Simulation summary

S at the Σ5 (210)[001] symmetric tilt grain boundary in fcc Rh, most stable interstitial site, one solute atom per 0.81 nm²
functional: r2SCAN
remark: this method missed its lab check
segregation energy relative to a substitutional site in bulk Rh (negative = favorable segregation): -1.81 eV